First-principles data

Calculations on HZO [P-4m2, #115] with DFT-PBE yield a bulk modulus of 174 GPa.
Calculations on TaSi5Ge6 [P-4m2, #115] (under an applied pressure of 2 GPa) with r²SCAN+rVV10 yield a calculated electronic band gap of 0.00 eV.